DFT results

[OFR2] La2ScPdO6 in C2/m, neutral H interstitial, 30-atom cell (remark: doubtful: the average over energy may be far from the value at the Fermi level itself, and can even change the other way): density of states within about 0.4 eV of the Fermi energy = 0.169 states/eV per atom
[PBEsol] monoclinic TaVN in Cm: density of states within about 0.4 eV of the Fermi energy = 0.521 states/eV per atom
[HSE12s] cubic ScZrCoZn in F-43m: density of states within about 0.4 eV of the Fermi energy = 0.441 states/eV per atom, shear modulus (VRH average) = 38.82 GPa, Hill Young's modulus E_H = 104.1 GPa, c11 = 127.3 GPa, c12 = 99.18 GPa, c44 = 74.32 GPa
[GFN1-xTB (tight binding)] Ti2TaMoS8 in Imm2, neutral S vacancy (site 1 of 4), 24-atom cell (remark: doubtful: it relaxed to a cell whose proportions differ from the given one's by over 8%): density of states within about 0.4 eV of the Fermi energy = 0.567 states/eV per atom
[HISS] tetragonal In4Sn5 in I4/mmm (remark: doubtful): density of states within about 0.4 eV of the Fermi energy = 0.397 states/eV per atom
[TM] orthorhombic Sc4HfN5 in Immm, B_N (site 3 of 3), 20% B doping: density of states within about 0.4 eV of the Fermi energy = 0.295 states/eV per atom
[GFN1-xTB (tight binding)] NbW3S6Se2 in P-6m2: density of states within about 0.4 eV of the Fermi energy = 0.339 states/eV per atom
[r2SCAN+rVV10] hexagonal Zr3MnAl3Si2 in P-62m, Zr_Si×, 27 atoms/cell: density of states within about 0.4 eV of the Fermi energy = 0.527 states/eV per atom
[LDA] SnSi2Ge3 in Cmc21: density of states within about 0.4 eV of the Fermi energy = 0.114 states/eV per atom
[r2SCAN] monoclinic Y3Zn11 in C2/m, O_i×, 28 atoms/cell: density of states within about 0.4 eV of the Fermi energy = 0.382 states/eV per atom
[PBEsol] Au3In4 in I-43d (remark: doubtful): density of states within about 0.4 eV of the Fermi energy = 0.293 states/eV per atom
[HSE06] trigonal Hf3Ta2NbC6 in P-3m1: density of states within about 0.4 eV of the Fermi energy = 0.230 states/eV per atom
[vdW-DF] tetragonal Ca2Pd4AgSb3 in P-4m2, In_Pd (site 1 of 3), 12.5% In doping: density of states within about 0.4 eV of the Fermi energy = 0.474 states/eV per atom
[PBEsol] trigonal tantalum disilicide in P3112, Rh_Si, substituted fraction x = 1/18: density of states within about 0.4 eV of the Fermi energy = 0.360 states/eV per atom
[HSE06] tetragonal Sr2Pd4AuGa3 in P-4m2, Zn_Ga (5-fold site), 6.67% Zn doping: density of states within about 0.4 eV of the Fermi energy = 0.362 states/eV per atom
[PBEsol] NbMoS4, Al substituting for Mo in a sheet, under +4% of biaxial strain in its plane, 16.7% Al: density of states within about 0.4 eV of the Fermi energy = 0.463 states/eV per atom
[optB88-vdW] AgAl2Te4 in P-42m, neutral Ag vacancy, 28-atom cell: density of states within about 0.4 eV of the Fermi energy = 0.218 states/eV per atom
[rMS-RPBEl] tetragonal Hf2Ge in I4/mcm, Be_Ge, 25% Be doping: density of states within about 0.4 eV of the Fermi energy = 0.746 states/eV per atom
[HSE06] trigonal Si5C in P-3m1: density of states within about 0.4 eV of the Fermi energy = 0.029 states/eV per atom
[PBEsol] rhombohedral TiW in R3, O_i×, 32 atoms/cell (remark: doubtful: the average over energy may be far from the value at the Fermi level itself, and can even change the other way): density of states within about 0.4 eV of the Fermi energy = 1.021 states/eV per atom
[HSEsol] orthorhombic NbTi5Si6 in Immm, Vac_Ti× (site 2 of 3), 24 atoms/cell: density of states within about 0.4 eV of the Fermi energy = 0.438 states/eV per atom
[r2SCAN] triclinic Ba2Al3 in P-1: density of states within about 0.4 eV of the Fermi energy = 0.551 states/eV per atom
[PBEsol] rhombohedral Ca2Rh3Al in R-3m, Zn_Al, substituted fraction x = 1/4: density of states within about 0.4 eV of the Fermi energy = 0.735 states/eV per atom
[AM05] A15 V3Sn, Mo_V, 4.17% Mo doping: density of states within about 0.4 eV of the Fermi energy = 1.328 states/eV per atom